Computed values

tetragonal (P42/nmc) Hf0.5Zr0.5O2 with Ge on 3.12% of the cation sites and Ce on 3.12% of the cation sites, stress-free, one quasi-random Hf15Zr15GeCeO64 cell by DFT-r2SCAN (remark: the same calculation in r2SCAN+rVV10 missed its lab check; functionals disagree widely) -> ⟨ε^S⟩, static relative permittivity 68.3, lowest principal static dielectric constant at constant strain 19.2, intermediate principal component of the static permittivity tensor (clamped) 86.4, highest principal static relative permittivity at constant strain 99.3
t-phase ZrO$_{2}$ (P42/nmc) anion-doped with S on 1.56% of the anion sublattice, Zr$_{32}$O$_{63}$S periodic cell, no epitaxial constraint, relaxed lattice by DFT-PBEsol (remark: the same calculation in r2SCAN+rVV10 missed its lab check; the tetragonal cell is distorted, and is tetragonal only on average; functionals disagree widely; the atoms moved further after the cell was relaxed, which leaves some stress) -> ⟨ε^S⟩, static relative permittivity 39.7, lowest principal static dielectric constant at constant strain 21.4, intermediate principal component of the static permittivity tensor (clamped) 46.4, highest principal static relative permittivity at constant strain 51.4
rutile TiO$_{2}$ with 1 Ti replaced by Ga and 1 by P in a supercell of 16 formula units, configuration: lowest energy found, geometry: stress-free, space group: P1, axes: ideal rutile with a ≤ b, single domain, 0 K, fixed strain by DFT-PBEsol (remark: the same calculation in r2SCAN+rVV10 missed its lab check; the rutile cell can't hold a distortion that may lower it; the cell is polar, so this may be a frozen ferroelectric's response; undoped rutile TiO2 comes out much too soft) -> mean static dielectric constant ε$_{0}$ 144, static dielectric tensor component ε$_{aa}$ 131, ε$_{b}$(0) 134, total (ionic + electronic) dielectric constant in the c direction 167